Simulation summary

* hexagonal AlInO3 (P6_3/mmc): DFT-HSE06 largest eigenvalue of the HSE06 κ_l tensor at room temperature 28.78 W/(m K)